First-principles data

* Cu(111) (clean surface), surface Cu atom (bonded to 9 Cu, and to N of the adsorbate; 0.2 Å above the adsorbate-free surface's top heavy atom) beside intact adsorbed HNEt2, adsorption density 1.14 nm⁻²: r2SCAN ΔSCF on r2SCAN+rVV10 geometries (remark: its lab check passed, but had no case like this) Cu 2p3/2 BE (vs. E_F, one-point calibration to experiment) 932.47 eV, Cu 2p3/2 binding energy shift relative to the substrate peak -0.33 eV, Cu 2p3/2 BE shift from the substrate line (initial-state part only) -0.25 eV, final-state contribution to the Cu 2p3/2 core-level shift relative to the substrate peak -0.08 eV
* Al [Fm-3m], Ni migration by the vacancy mechanism, on Al's site, paired with a vacancy of Al: PBEsol on r2SCAN geometries (remark: not checked against measurements) migration energy for three-dimensional diffusion 0.88 eV, highest saddle-point energy for solute jumps, relative to the most stable solute–vacancy pair 0.88 eV, solute–vacancy binding enthalpy at 0 K (positive when the pair is bound) -0.05 eV
* hydrogenated amorphous SiC with 42 atomic percent hydrogen (simulated as Si40C44H60), reaction Si-C + CH3OH → Si-OCH3 + H-C of one molecule with one Si-C bond, at one 1.88 Å bond picked as typical, with the attacked Si bonded to 3 C and 1 Si, and the leaving C to 2 H and 2 Si at angles of 101°, 113° and 116° to the bond: transition-state theory on r2SCAN+rVV10 (remark: not checked against measurements; the glass is a bond-switching model; no tunnelling or back reaction) base-10 logarithm of the ZPE-inclusive rate prefactor in s⁻¹ at 900 °C 12.5
* hydroxylated bixbyite Y2O3(111), with 3.1 bridging OH per nm², etch step *Y + *OH + HF(g) + H2O(g) → *Y-F + H2O(g) + H2O(g) (HF turning OH into H2O, with H2O as the proton's relay), periodic surface cell, 1.94 nm² in area: RPBE//r2SCAN+rVV10 (remark: not checked against measurements; a higher saddle may lie on the way; a lower path may exist) effective activation energy E_a,eff (largest uphill climb from any state to a later one, desorption included) 0.93 eV
* Si(100)-(2×1), with one H on each dimer atom, etch step H2O2(g) → H2O (near the surface, with no covalent bond to it) + O (on the site's neighbour Si and a further Si), with the surface's Si-Si and P-Si parted (the first reaction of H2O2 near the Si-Si back bond of (*Si)2(*SiH)SiH; doped with P; P in place of a subsurface Si, two bonds from the site), 1.18 nm² cell: HSE06-D3(BJ)//r2SCAN+rVV10 (remark: r2SCAN+rVV10 missed its lab check on barriers; a state is metallic, and so sensitive to the k-mesh; another bond may react more easily; for very heavy doping, and the dopant's effect is uncertain by about 0.1 eV; its electronic state is in doubt) activation energy E_a with respect to the adsorbed reactant state 0.53 eV, relative TS energy (separated reactants = 0) 0.26 eV, ΔE‡_rev 4.02 eV, effective activation energy E_a,eff (greatest rise from any state to any later state) 0.53 eV
* Br/Ge(100) at a coverage of 1.6 nm⁻² (substrate initially bare with p(2×2) buckled dimers), recoil ejection of GeBr from the surface, surface-normal impulse toward the vacuum on all of GeBr, linked to the slab by 3 Ge–Ge bonds, its Ge located 2.18 Å below the uppermost atom, 1.28 nm² cell at 0 K: r2SCAN molecular dynamics (remark: not checked against measurements) estimated outward kinetic energy of the ejected GeBr after a recoil of 6.775 eV 0.02 eV
* W [Im-3m], randomly placed Cl atoms on W sites, 6.0 per 100 lattice sites: DFT-PBEsol (remark: many defects may have changed form on relaxing) density 18.6 g/cm3, volume change relative to the perfect crystal with the same number of lattice sites (uncertainty at least 0.5 percentage points) 0.3 %
* C [Fd-3m], Re on C's site, charge +1, spin 1, about Td symmetry, nucleus: C with 4 C at 1.54 Å, 3.57 Å from the atom with the most spin, mean of 6 alike: PBEsol on HSE06 geometries ¹³C isotropic hyperfine parameter a_iso 0.05 MHz, b(¹³C) (where A∥ = a + 2b) 0.42 MHz, N↑ − N↓ in the atom's Voronoi cell 0.000 electrons
* amorphous oxide of Ga and Zn in the atomic ratio 1:5, O atom (neighbours Ga at 1.91 Å (which has 3 O), Zn at 2.00 Å (4 O), Zn at 2.00 Å (4 O), Zn at 2.17 Å (4 O); 2.48 Å from the defect) at an O vacancy (charge 0; the missing O was bonded to 1 Ga and 3 Zn; nearest metals Ga at 1.4 Å, Zn at 1.7 Å, Zn at 2.0 Å, Zn at 2.3 Å and Zn at 3.4 Å): HSE06 ΔSCF on r2SCAN geometries (remark: not checked against measurements; a learned potential made the glass) O 1s XPS binding energy shift vs. the mean over O atoms in the defect-free film 0.22 eV
* CuInP2S6-type monolayer of CuBiP2Se6, second-lowest form kept from a search in a 2×1 cell, on the polar form's lattice, space group P21: r2SCAN+rVV10 (remark: not checked against measurements; only roughly relaxed, and may have returned to the polar or another known form) ΔE relative to the polar state -31 meV per 10-atom cell, unsigned electrostatic potential step across it 0.00 V, thickness between the outermost atomic planes 4.35 Å
* hexagonal La2O3 [P-3m1, #164], nitrogen-hafnium pair (N_O–Hf_La), q = -2 e, O site (CN = 4), C1 symmetry, approximately Cs: RPBE at r2SCAN's lattice N-Hf bond distance at the defect site 2.030 Å
* gaseous SiHMe2, name: hydridodimethylsilicon: binary-encounter-Bethe (BEB) theory on G0W0 levels//ωB97X-D3(BJ) (remark: this method missed its lab check) peak total electron-impact ionisation cross-section 10.6 Å²
* hydroxylated (1-102)-oriented α-Al2O3 slab with 4.1 singly coordinated and 4.1 bridging OH groups per nm², surface Al atom (bonded to 6 O; 1.7 Å below the adsorbate-free surface's top heavy atom) beside reacted HBr (split into Br (on Al) and H (on O)), adsorption density 0.82 nm⁻²: r2SCAN ΔSCF on r2SCAN+rVV10 geometries (remark: its lab check passed, but had no case like this; its calibration, in a metal, may not carry over; other products may be lower) Al 2p3/2 BE (vs. E_vac of the adsorbate-free surface, one-point calibration to experiment) 79.26 eV
* Y-substituted polar orthorhombic Hf0.5Zr0.5O2 with Y on 12.5% of cation sites and 3.12% of the O sites vacant to compensate it, polar-phase (111) in-plane lattice, ε_∥ = 0%, this phase in its lowest-energy epitaxial orientation, single quasirandom Hf14Zr14Y4O62 supercell: DFT (LDA) (remark: not checked against measurements) shortest edge length of the pseudo-cubic unit cell 5.042 Å, middle pseudocubic lattice parameter 5.085 Å, length of the longest pseudocubic cell edge 5.188 Å
* the reaction Al(CH3)2Cl* → Al(CH3)Cl* + CH3* on Al-terminated γ-TiAl(110) precovered with 7.3 Br per nm², 1.37 nm² cell: rev-vdW-DF2 (remark: this method missed its lab check on clean surfaces' barriers; the surface itself rearranges; the layer has a lower arrangement that the search missed; the barrier may be too high, as the path starts above the reactants' lowest state; may include a further rebuilding of the surface) barrier height from the adsorbed reactant to the transition state 0.86 eV
* a-SiO_x with x = 1.75 (simulation cell: Si40O70), one HF molecule, most favorable site in one cell, center to nearest glass atom 2.61 Å before insertion, shortest contact after insertion 1.67 Å for H–O: r2SCAN+rVV10 (remark: not checked against measurements; the glass is a bond-switching model) gas insertion energy E_ins (w.r.t. the free gas, negative for binding) -0.68 eV, ZPE term in the dissolution energy 0.08 eV